Computed values

PET-MAD-S 1.6 (machine-learned potential) predicts that Mg2BeZn3Te6 (P3m1) has a formation energy of -0.70 eV per atom.

GGA-PBEsol predicts that Pd<sub>2</sub>Si (P-62m, No. 189) (7.5 GPa) has a relative volume variation of -3.362 %.

r²SCAN gives Nb<sub>5</sub>Se<sub>4</sub> (I4/m, No. 87) a mean atomic volume of 18.9 Å3/atom.

HSE06@PBE gives KBaZrNbO<sub>6</sub> (F-43m, No. 216) ((001)-plane biaxial strain: +1.6%) a calculated lowest direct bandgap of 4.121 eV.